Computed values

amorphous 3:2:1 indium-gallium-zinc oxide, O atom (bonded to 2 In and 1 Ga; to 1 In and 2 Ga without the defect; 1.61 Å from the defect) at an O vacancy with one H 6.8 Å away (charge +1; as H on metal; the missing O was bonded to 2 In, 1 Ga and 1 Zn; the metals nearest to the vacant site are Zn at 1.9 Å, In at 1.9 Å, Ga at 2.3 Å, In at 2.5 Å and In at 3.4 Å)
functional: LAK on r2SCAN geometries
remark: such values missed their lab check; a learned potential made the glass; includes a lasting rearrangement of the glass
oxygen-17 quadrupolar coupling C_Q: 3.61 MHz

amorphous gallium zinc oxide with an atomic Ga:Zn ratio of 5:1, O atom (bonded to 2 Ga and 1 Zn at 1.86 to 2.02 Å), defect-free, quenched sample 5
functional: r²SCAN
remark: such values missed their lab check; a learned potential made the glass; the sign means little, as η is near 1
oxygen-17 quadrupolar coupling C_Q: -4.30 MHz
asymmetry parameter of the nuclear quadrupole interaction: 0.90

amorphous In-Ga-Zn oxide (In:Ga:Zn = 10:1:1), O atom (bonded to 3 In and 1 Zn; to 2 In and 1 Zn without the defect; 3.81 Å from the defect) at an O vacancy holding one H (charge +1; as H on metal; the missing O was bonded to 4 In; nearest metals In at 2.0 Å, In at 2.5 Å, In at 2.6 Å, In at 3.4 Å and In at 4.2 Å)
functional: HSE06 on r2SCAN geometries
remark: such values missed their lab check; a learned potential made the glass
oxygen-17 quadrupolar coupling C_Q: 2.89 MHz

amorphous 2:1:1 indium-gallium-zinc oxide, O atom (bonded to 3 In and 1 Zn; 2.73 Å from the defect) at an O vacancy holding one H (charge +1; as H on metal; the missing O was bonded to 1 In and 2 Ga; nearest metals Ga at 1.7 Å, Ga at 2.2 Å, In at 2.3 Å, In at 3.0 Å and Zn at 3.4 Å)
functional: LAK on r2SCAN geometries
remark: such values missed their lab check; a learned potential made the glass
oxygen-17 quadrupolar coupling C_Q: -0.91 MHz

amorphous In-Ga oxide (In:Ga = 1:5), O atom (bonded to 3 Ga; 2.95 Å from the defect) at an O vacancy holding two H (charge 0; as two H on metals; the missing O was bonded to 3 Ga; nearest metals Ga at 1.9 Å, Ga at 2.0 Å, Ga at 2.1 Å, Ga at 3.7 Å and Ga at 3.9 Å)
functional: LAK on r2SCAN geometries
remark: such values missed their lab check; a learned potential made the glass
oxygen-17 quadrupolar coupling C_Q: 6.48 MHz

amorphous 1:4:1 indium-gallium-zinc oxide, O atom (bonded to 1 In, 1 Ga and 1 Zn; 3.46 Å from the defect) at an O vacancy (charge 0; the missing O was bonded to 2 Ga; nearest metals Ga at 1.7 Å, Ga at 1.7 Å, Zn at 2.7 Å, Ga at 2.9 Å and Zn at 3.1 Å)
functional: HSE06 on r2SCAN geometries
remark: such values missed their lab check; a learned potential made the glass
oxygen-17 quadrupolar coupling C_Q: 6.06 MHz

amorphous indium gallium oxide with an atomic In:Ga ratio of 3:1, O atom (bonded to 2 In and 1 Ga at 1.85 to 2.13 Å) (the higher in coupling of 2 such), defect-free, quenched sample 6
functional: r²SCAN
remark: such values missed their lab check; a learned potential made the glass
oxygen-17 quadrupolar coupling C_Q: 5.27 MHz
asymmetry parameter of the nuclear quadrupole interaction: 0.43

amorphous Ga-Zn oxide (Ga:Zn = 1:2), O atom (bonded to 4 Zn; 2.88 Å from the defect) at an O vacancy with one H 3.9 Å away (charge -1; as H on metal; the missing O was bonded to 4 Zn; the metals nearest to the vacant site are Zn at 1.6 Å, Zn at 1.8 Å, Zn at 1.9 Å, Zn at 2.1 Å and Zn at 2.9 Å)
functional: r²SCAN
remark: such values missed their lab check; a learned potential made the glass; it may ionize in a larger cell; metals trap two of the electrons, and in HSE06 such forms are almost never as stable as charge +1
oxygen-17 quadrupolar coupling C_Q: 2.08 MHz
asymmetry parameter of the nuclear quadrupole interaction: 0.83

amorphous indium zinc oxide with an atomic In:Zn ratio of 5:1, O atom (bonded to 1 In and 2 Zn at 1.91 to 2.07 Å), defect-free, quenched sample 3
functional: r²SCAN
remark: such values missed their lab check; a learned potential made the glass
oxygen-17 quadrupolar coupling C_Q: 4.41 MHz
asymmetry parameter of the nuclear quadrupole interaction: 0.29

amorphous 3:1:1 indium-gallium-zinc oxide, O atom (bonded to 2 In and 1 Ga; 3.39 Å from the defect) at interstitial H (charge +1; as a hydroxyl; nearest metals In at 2.6 Å, Ga at 2.7 Å, In at 2.7 Å, In at 2.9 Å and In at 3.0 Å)
functional: LAK on r2SCAN geometries
remark: such values missed their lab check; a learned potential made the glass
oxygen-17 quadrupolar coupling C_Q: 2.20 MHz

amorphous 1:2:1 indium-gallium-zinc oxide, O atom (neighbours Ga at 1.80 Å (which has 4 O), Zn at 1.91 Å (4 O), Ga at 1.97 Å (4 O); 2.47 Å from the defect) at interstitial H (charge -1; as H on metal; nearest metals Ga at 1.6 Å, Zn at 2.1 Å, In at 2.8 Å, Zn at 3.0 Å and Zn at 3.2 Å)
functional: r²SCAN
remark: such values missed their lab check; a learned potential made the glass; usually not the lowest form at this charge
oxygen-17 quadrupolar coupling C_Q: 5.13 MHz
asymmetry parameter of the nuclear quadrupole interaction: 0.45

amorphous 5:1:6 indium-gallium-zinc oxide, O atom (bonded to 1 Ga and 3 Zn at 1.82 to 2.09 Å), defect-free, quenched sample 7
functional: r²SCAN
remark: such values missed their lab check; a learned potential made the glass
oxygen-17 quadrupolar coupling C_Q: -3.62 MHz
asymmetry parameter of the nuclear quadrupole interaction: 0.63